Calculated properties

Q: What does HSE give for ordered Cs0.75K0.25H (space group I-43m, #217)?
A: The calculated energy gap is 3.34 eV.